Computed values

compound  case  functional  remark  result
hydroxylated wurtzite ZnO(0001) surface with a bridging OH density of 5.6 nm⁻²  reaction OH* + H2S → SH* + H2O (surface group's replacement), 1.08 nm² slab cell  HSE06-D3(BJ)//r2SCAN+rVV10  not checked against measurements; a barrierless path may exist; a higher saddle may lie on the way; the polar slab has an unscreened field; the product isn't quite the equation's; the saddle covers only a later part of the step; the saddle covers only part of the step  Ea,rev (from adsorbed products) 0.44 eV
otherwise clean InN(10-10) surface  reaction Ga(CH3)2* + H* → GaCH3* + CH4(g) (elimination from an adsorbed fragment; the group's CH3 leaves with the other site's H) at two bonded surface atoms (In-H and N-Ga(CH3)2), 1.61 nm² slab cell  HSE06-D3(BJ)//r2SCAN+rVV10  not checked against measurements; a carrier lies partly on the slab's underside; its electronic state is in doubt; the surface rearranged as it relaxed  Ea,rev (from adsorbed products) 1.63 eV
hydroxylated HfO2(-111) of the monoclinic phase, with 2.3 terminal and 2.3 bridging OH groups per nm²  reaction O-SiH3* + H2O → O-SiH2(OH)* + H2 (co-reactant's ligand exchange; following O-H* + SiH3(NiPr2) → O-SiH3* + HNiPr2; the grafted Si is bonded to two O of the surface), periodic cell with a 1.31 nm² cross section  rev-vdW-DF2//r2SCAN+rVV10  r2SCAN+rVV10 missed its lab check on barriers; a higher saddle may lie on the way; a state may be no true minimum; the barrier may be largely the molecule's release from another site  activation barrier for the reverse reaction, starting from the adsorbed products 1.57 eV
clean (11-20) face of GaN  reaction Mg(C5H5)2(g) → MgC5H5* + C5H5* (dissociative adsorption; MgC5H5 goes to the Ga atom and C5H5 to the N atom) at two top atoms that face each other across a trough (bare Ga and bare N), 1.14 nm² slab cell  r2SCAN+rVV10  this method missed its lab check on barriers; a higher saddle may lie on the way; a lower path may exist; crowded by its periodic images; one fragment hasn't reached its own site; the saddle covers only a later part of the step; the saddle covers only part of the step  activation energy of the reverse reaction 1.59 eV
α-quartz SiO2(0001) with 9.7 F per nm²  etch step (*O)SiF3 + CH3F(g) → *OCH3 + SiF4(g) (CH3F breaking the last Si-O back bond; once the site has reacted with 1 HF), 1.44 nm² cell  HSE06-D3(BJ)//r2SCAN+rVV10 with a CCSD(T) cluster correction  r2SCAN+rVV10 missed its lab check on barriers; a barrierless path may exist; a higher saddle may lie on the way; other bonds change too; the saddle covers only a later part of the step; the saddle covers only part of the step  Ea,rev (from adsorbed products) 3.57 eV
bare GaAs(110)  etch step *GaCl + Cl2(g) → *GaCl-Cl + Cl (on 1 As), where Cl is shared with Ga (Cl2 splitting its Cl-Cl bond; once the site has reacted with 1 Cl2), 1.35 nm² cell  r2SCAN+rVV10  not checked against measurements; a barrierless path may exist; a higher saddle may lie on the way; a lower path may exist; the molecule first splits at other atoms; the saddle covers only a later part of the step; the saddle covers only part of the step  reverse barrier height 0.25 eV
β-phase Ga2O3(010) surface after hydroxylation, with areal densities of 5.8 nm⁻² for terminal OH and 5.8 nm⁻² for bridging OH  reaction O-Ga(NMe2)2* + H2O → O-Ga(NMe2)(OH)* + HNMe2 (co-reactant's ligand exchange; following O-H* + Ga(NMe2)3 → O-Ga(NMe2)2* + HNMe2; the grafted Ga is bonded to one O and one OH of the surface), 1.37 nm² slab cell  r2SCAN+rVV10  this method missed its lab check on barriers; a higher saddle may lie on the way; the saddle covers only a later part of the step; the saddle covers only part of the step  Ea,rev (from adsorbed products) 0.52 eV
Ga dangling bond with two Sb and one O back-bond near the Al2O3/Ga-terminated GaSb(001) interface  0.2 Å into the GaSb from interface 1, the upper cation-terminated (001) face of GaSb against Al2O3, total charge 0, reaction: Ga• + HF → Ga-F + H  HSE06 hybrid DFT  one path at one site in one model; the released atom ends up bonded, not free; an end point may not be fully relaxed; the climb out of an intermediate well exceeds this barrier; more than one step, with one saddle converged; the products have a lower arrangement; not checked against measurements  reverse reaction barrier 0.89 eV
N(Al)2(Ga) dangling-bond defect near the interfaces of SiO2 with the polar faces of Al0.25Ga0.75N  0.8 Å into the Al0.25Ga0.75N from interface 2, the N face, (000-1), of Al0.25Ga0.75N against SiO2, total charge 0, reaction: N-H → bare N + H on a nearby anion  r2SCAN meta-GGA  one path at one site in one model; the end is hardly a minimum; not checked against measurements  reverse reaction barrier 0.01 eV; energy of reaction (final minus initial state) 1.10 eV
near-interface V_O in a HfO2/SiO2/Si(110) heterostructure  0.5 Å into the amorphous SiO2 from interface 1, the upper (110) face of Si against SiO2, total charge +1, reaction: among the atoms of Si-H-Si, a step that breaks Si-H and forms Si-Si and O-H  HSE06 hybrid DFT  one path at one site in one model; a more direct path may be much lower; more than one step, with one saddle converged; the products have a lower arrangement; not checked against measurements  reverse reaction barrier 1.28 eV
fivefold-coordinated site on ScF3(100)  ligand transfer F* + HI → I* + HF, which hands I to a top Sc atom (originally bonded to 5 F), lateral cell area of 1.62 nm²  r2SCAN+rVV10  this method missed its lab check on barriers; a barrierless path may exist; a higher saddle may lie on the way; the saddle covers only a later part of the step; the saddle covers only part of the step; the saddle may be that of another motion  reverse activation barrier relative to the adsorbed products 0.10 eV
otherwise hydrogen-covered germanium (110) surface  reaction PH2* + H* → PH* + H2(g) (elimination from an adsorbed fragment; the group's H leaves with the other site's H) at two bonded surface atoms (Ge-PH2 and Ge-H), 1.36 nm² slab cell  rev-vdW-DF2//r2SCAN+rVV10  not checked against measurements; the path's product lies well above the lowest  Ea,rev (from adsorbed products) -0.06 eV